DFT results

| crystal | system | functional | transition-state Bader charge of the reacting Si atom [e] | transition-state Bader charge of the reacting F atom [e] | transition-state Bader charge of the reacting H atom [e] |
|---|---|---|---|---|---|
| α-cristobalite SiO2(101) with an F coverage of 4.9 nm⁻² | ligand transfer F* + Htfac → tfac* + HF (tfac = trifluoroacetylacetonate), which hands tfac to a top Si atom (originally bonded to 3 O and 1 F), lateral cell area of 1.63 nm² | r2SCAN+rVV10 | 3.37 | -0.80 | 0.70 |
| β-Si3N4(0001) with 6.0 F and 6.0 NH per nm² | ligand transfer F* + Hhfac → hfac* + HF, which hands hfac to a top Si atom (originally bonded to 3 N and 1 F), 1.50 nm² cell | r2SCAN+rVV10 | 3.22 | -0.80 | 0.72 |